| formula | space group | case | theory | remark | basal-plane resistivity due to electron-phonon scattering at 300 K [micro-ohm cm] | c-axis resistivity due to electron-phonon scattering at 300 K [micro-ohm cm] | λ_ep | electron mean free path at 300 K [nm] |
|---|---|---|---|---|---|---|---|---|
| MgNi2In | #123 | - | r2SCAN | - | 8.298 | 6.780 | 0.245 | 13.46 |
| SrMgZrPt2 | I-4m2 | on the lattice of SrMgTiPt2 | PBEsol | - | 51.96 | 56.50 | 0.468 | 3.602 |
| MoW7 | P4/mmm | - | PBEsol | - | 5.745 | 5.761 | 0.300 | 15.92 |
| CaRuSn | P4/nmm | - | r2SCAN | doubtful | 31.99 | 101.0 | 0.178 | 11.96 |
| HfZrAsP | #186 | - | r2SCAN | - | 22.64 | 36.28 | 0.177 | 12.39 |
| Ru5Pt3 | P-6m2 | - | r2SCAN | - | 12.54 | 36.30 | 0.611 | 4.305 |
| Sc2SiSe | #166 | - | PBEsol | - | 20.88 | 28.57 | 0.173 | 13.88 |
| SrAg3Ga2 | #191 | - | r2SCAN | - | 40.52 | 22.04 | 0.717 | 4.735 |
| PdZnAgCu | #99 | - | r2SCAN | - | 5.381 | 4.842 | 0.243 | 19.22 |
| SrZn3 | R-3m | - | r2SCAN | - | 12.71 | 57.78 | 0.564 | 7.671 |
| TiMo2Sb | #131 | - | r2SCAN | - | 22.19 | 54.32 | 0.480 | 4.849 |
| SrMg2PtCd | I4mm | on the lattice of SrMg2PtIn | PBEsol | - | 15.42 | 13.79 | 0.322 | 10.46 |
| Y3ZnCu2 | #123 | - | r2SCAN | - | 32.48 | 37.99 | 0.480 | 4.141 |
| RhIr | #164 | - | r2SCAN | - | 11.96 | 7.967 | 0.602 | 4.319 |
| PtZn3 | #139 | - | r2SCAN | - | 8.506 | 15.33 | 0.372 | 12.33 |
| LaCu2Ag3 | #191 | lattice parameters set to LaPt2Ag3 values | r2SCAN | - | 43.56 | 14.04 | 0.442 | 6.416 |